{"compound": "Ta-Mo compound Ta3Mo", "space_group": "P4/nmm", "system": "(001) slab, 13.0 Å thick layer", "method": "HSE06", "vacuum work function [eV]": 3.93}